At the r2SCAN level, Sb_Y in cubic Y₂O₃ [Ia-3] (Y site surrounded by 6 O atoms averaging 2.28 Å away, m_tot(q = 0) = 0 μB, m_tot(q = -1) = 1 μB, q = -1 not in its ground-state configuration) (remark: one charge is never the lowest (negative U); the host also self-traps holes; such energies were too low in their lab check) shows a vertical emission energy if radiative (hole capture at charge -1) of 2.36 eV.
According to r2SCAN+rVV10, a rearranged form of fluorinated α-Al2O3(1-102), with terminal F and bridging F (simulation cell with a 1.22 nm² cross-section parallel to the surface) has a highest occupied level of the slab's upper half (relative to vacuum) of -8.48 eV and a lowest unoccupied level of the slab's upper half (relative to vacuum) of -2.03 eV.
According to harmonic transition-state theory on optB88-vdW//rev-vdW-DF2, hydrogen transfer from NH₃* to the Sc/Si-terminated ScSi(010) surface (c < a < b axis convention) to give NH₂* and H* (remark: the same calculation in rev-vdW-DF2 missed its lab check on barriers) has a log10 of the forward rate constant in s⁻¹ (200 °C) of 2.9, a log10 of the forward rate constant in s⁻¹ (300 °C) of 4.6, a log10 of the forward rate constant in s⁻¹ (400 °C) of 5.7, a log10 of the backward rate constant in s⁻¹ (300 °C, per site at unit coverages) of -2.7 and a log10 of the reaction probability per collision from the gas (300 °C) of -1.5.
According to RPBE//rev-vdW-DF2, the dissociation of adsorbed COOH to adsorbed CO and OH on Si-terminated HfSi(210) (lattice constants b < c < a) (remark: not checked against measurements) has a reaction energy (each species adsorbed separately) of -1.16 eV.
At the r2SCAN level, a Ga atom (bonded to 4 O at 1.82 to 1.88 Å) (the 3rd highest in coupling of 3 such) in amorphous gallium-zinc oxide (1:1 Ga:Zn) (no defects, quench #4) (remark: such values missed their lab check; a learned potential made the glass; the sign means little, as η is near 1) shows a quadrupole coupling C_Q of ⁷¹Ga of 9.5 MHz and a field-gradient asymmetry η of 0.95.
According to RPBE//rev-vdW-DF2, the elementary step AlH(CH₃)₂* → AlH(CH₃)* + CH₃* on θ-CuAl₂(001) (Al termination) precovered with 2.2 hexafluoroacetylacetonate (hfac) per nm² (1.83 nm² cell, hfac: hexafluoroacetylacetonate) (remark: this method puts whole depositions too far uphill; the layer rearranges into a lower form than its reference; the surface itself rearranges; the search may have missed a lower arrangement of the layer) has a reaction energy (each species adsorbed separately) of -0.48 eV.
At the HSE06 on r2SCAN geometries level, an O atom (bonded to 2 In and 1 Ga at 1.81 to 2.14 Å) in non-crystalline In–Ga–Zn oxide with [In]:[Ga]:[Zn] = 1:3:6 (no defects, quench #8) (remark: such values missed their lab check; a learned potential made the glass) shows a quadrupole coupling C_Q of ¹⁷O of 4.09 MHz.
According to DD-r2SCAN, the (Va_N + As_N) complex in GaN (net magnetization 1 μB (q = 0), 0 μB (q = -1)) (remark: such values missed their lab check) has a relaxation energy (charge 0, from the geometry of charge -1) of 0.72 eV, a Huang Rhys factor (charge 0, from the geometry of charge -1) of 24, an effective phonon energy (charge 0, along the 0/-1 configuration coordinate) of 25 meV, a relaxation energy (charge -1, from the geometry of charge 0) of 0.73 eV, a Huang Rhys factor (charge -1, from the geometry of charge 0) of 22 and an effective phonon energy (charge -1, along the 0/-1 configuration coordinate) of 28 meV.